## BaMgSbF [P4/nmm]
r2SCAN+rVV10 results
highest phonon frequency: 309 cm-1
highest longitudinal phonon frequency at gamma: 309 cm-1
mean phonon frequency: 159 cm-1
Debye temperature of the mean phonon frequency: 304 K
widest phonon gap: 46 cm-1
zero point energy: 29.5 meV/atom

## LaCoSi [P4/nmm]
r2SCAN+rVV10 results
highest phonon frequency: 364 cm-1
mean phonon frequency: 208 cm-1
Debye temperature of the mean phonon frequency: 398 K
widest phonon gap: 81 cm-1
zero point energy: 38.6 meV/atom
isochoric specific heat at 298 K: 0.300 J/(g K)